DFT results

r2SCAN+rVV10 run on MgLi₂H₄ (space group I4/mmm) finished: V/N = 9.4 Å³/atom